Calculated properties

ScPt6Al (space group P4/mmm)
functional: r2SCAN meta-GGA
ε2 at 0.5 eV excluding the intraband (Drude) term: 13
ε2 at 0.75 eV excluding the intraband (Drude) term: 26
ε2 at 1 eV excluding the intraband (Drude) term: 36
ε2 at 1.25 eV excluding the intraband (Drude) term: 37
ε2 at 1.5 eV excluding the intraband (Drude) term: 26
ε2 at 2 eV excluding the intraband (Drude) term: 29

Ta3Nb4W (space group P4/mmm)
functional: r2SCAN meta-GGA
ε2 at 0.5 eV excluding the intraband (Drude) term: 33
ε2 at 0.75 eV excluding the intraband (Drude) term: 11
ε2 at 1 eV excluding the intraband (Drude) term: 7.3
ε2 at 1.25 eV excluding the intraband (Drude) term: 7.6
ε2 at 1.5 eV excluding the intraband (Drude) term: 10
ε2 at 2 eV excluding the intraband (Drude) term: 15

CaPd6In5 (space group Cmmm)
functional: r2SCAN meta-GGA
ε2 at 0.5 eV excluding the intraband (Drude) term: 61
ε2 at 0.75 eV excluding the intraband (Drude) term: 48
ε2 at 1 eV excluding the intraband (Drude) term: 21
ε2 at 1.25 eV excluding the intraband (Drude) term: 10
ε2 at 1.5 eV excluding the intraband (Drude) term: 6.3
ε2 at 2 eV excluding the intraband (Drude) term: 8.9

Sc2NbAlB8 (space group P6/mmm)
functional: r2SCAN meta-GGA
ε2 at 0.5 eV excluding the intraband (Drude) term: 22
ε2 at 0.75 eV excluding the intraband (Drude) term: 20
ε2 at 1 eV excluding the intraband (Drude) term: 22
ε2 at 1.25 eV excluding the intraband (Drude) term: 23
ε2 at 1.5 eV excluding the intraband (Drude) term: 21
ε2 at 2 eV excluding the intraband (Drude) term: 27